Computed values

compound  system  functional  remark  result
tin substituted for cobalt at the Σ11 (113)[1-10] symmetrical tilt grain boundary in fluorite-structured CoSi$_2$  solute coverage of one atom per 0.94 nm²  r²SCAN  not checked against measurements  energy change on moving the solute from a substitutional site in bulk CoSi$_2$ to the most stable segregation site -0.78 eV
Ru substituting for Co at the coincidence interface of Si-terminated CoSi$_2$(111) with two sheets of graphene  solute coverage of one atom per 1.10 nm², surface unit cells matched 3:7, relative rotation 10.9°, 0.1% and 0.1% strain on graphene  RPBE+D4  not checked against measurements; an idealized interface, with no sites tried inside the graphene  energy change on moving the solute from a substitutional site in bulk CoSi$_2$ to the most stable segregation site -0.58 eV
Mn on the Co site at the CSL interface between Si-terminated CoSi$_2$(111) and N-terminated TaN(0001) in the WC structure  areal solute density 1/0.86 nm⁻², commensurate 7:12 surface cells, θ = 10.9°, ε(TaN) = -2.2%, -2.2%  r²SCAN  not checked against measurements; an idealized interface, with no sites tried inside the TaN; a lower structure may exist; the clean interface may be only metastable; the solute relaxes over 1 Å off that site  energy change on moving the solute from a substitutional site in bulk CoSi$_2$ to the most stable segregation site -1.20 eV
Mn_Si substitutional defect at the coincidence-site-lattice interface of Si-terminated CoSi$_2$(111) and Ru(0001)  substituted for Si at a distance of 2.5 Å from the interface, solute areal density 1/(0.86 nm²), lattice-matched with 7:13 surface cells at a relative rotation of 5.2°, Ru lattice strained 2% and 2%  r²SCAN  not checked against measurements; an idealized interface, with no sites tried inside the Ru  E$_{seg}$ relative to a substitutional site in bulk CoSi$_2$ (negative if bound) -0.11 eV
Cl substituted on the Co sublattice at the Si-terminated CoSi$_2$(111) ‖ Ti(0001) coincidence interface  most open Co lattice site, one substitutional solute per 0.86 nm² of interface, 7:12 surface-cell coincidence, 10.9° rotation between lattices, Ti strain -2.2% / -2.2%  r²SCAN  not checked against measurements; an idealized interface, with no sites tried inside the Ti; the partner has distorted; a lower, rearranged form isn't counted; may depend strongly on the coverage; the host has moments that may be an artifact; the interface was relaxed in a higher electronic state  E$_{seg}$ relative to a substitutional site in bulk CoSi$_2$ (negative if bound) -0.44 eV
S substituting for Co at the coincidence interface of Si-terminated CoSi2(111) with Si-terminated 3C-SiC(111)  one solute atom per 1.10 nm², matched at 9:13 surface cells, rotated by 13.9°, SiC strained by 1.5% and 1.5%  r²SCAN  not checked against measurements; an idealized interface, with no sites tried inside the SiC  energy change on moving the solute from a substitutional site in bulk CoSi$_2$ to the most stable segregation site -0.42 eV
Cu substituting for Co at the coincidence interface of Si-terminated CoSi2(111) with N-terminated wurtzite AlN(000-1)  substituting on the most open Co site, one solute atom per 1.10 nm², matched at 9:13 surface cells, rotated by 13.9°, AlN strained by 0.7% and 0.7%  r²SCAN  not checked against measurements; an idealized interface, with no sites tried inside the AlN  E$_{seg}$ relative to a substitutional site in bulk CoSi$_2$ (negative if bound) -0.09 eV